[PBE] 2H-BaMnO3 (P63/mmc), (11-20) surface, 5.8 Å film (remark: not the ground state): ionization energy = 4.14 eV
[r2SCAN+D3(BJ)] ordered In0.5Ga0.5Se0.5Te0.5 (P3m1, #156), two-dimensional crystal, 4 layers (remark: doubtful): ionization energy = 4.72 eV
[PBEsol] cotunnite-type BaH2, (100) surface plane, 13.3 Å film: ionization energy = 4.58 eV
[PBE] AlHfN2F (P-6m2, #187), (11-20) surface plane, 6.6 Å film: ionization energy = 4.45 eV
[HSE06@PBE] ordered In0.5Ga0.5N, (11-20) slab, about 8 Å thick (on the ordered crystal's own axes), with Bi for the outermost In: ionization energy = 5.41 eV
[PBEsol] ZrCoBi (F-43m, #216), (110) surface plane, 8.7 Å film: ionization energy = 4.08 eV
[LAK] ordered AlP0.5As0.5 (R3m, #160), (11-20) surface plane, 7.9 Å film: ionization energy = 5.92 eV
[PBEsol] hexagonal La2O2S, (10-11) surface plane, 12.4 Å film: ionization energy = 4.86 eV
[PBE] ordered ZnS0.4Se0.4Te0.2 (R3m, #160), (11-20) surface plane, 8.1 Å film: ionization energy = 5.55 eV
[LDA] SnGe (Pmma), (100) surface, 8.6 Å film, hydrogen-capped: ionization energy = 4.56 eV
[r2SCAN] AlBN2 (P3m1, #156), (11-20) surface plane, 7.1 Å film: ionization energy = 5.13 eV
[vdW-DF-C09] InGaNSb (P3m1, #156), (11-20) surface plane, 3.9 Å film: ionization energy = 4.86 eV